At the transition-state theory on RPBE with PBEsol's prefactor level, Pt/Hf(0001) (single adatom, B step, triangular microfacet) (remark: the same calculation in r2SCAN+rVV10 missed its lab check on barriers; the program warned about an electronic state) shows a k_edge per path for hopping along the step foot (T = 25 °C) of 3.4e+08 s⁻¹, a k_edge per path for hopping along the step foot (T = 100 °C) of 1.8e+09 s⁻¹, a k_edge per path for hopping along the step foot (T = 250 °C) of 1.2e+10 s⁻¹ and a k_edge per path for hopping along the step foot (T = 400 °C) of 3.3e+10 s⁻¹.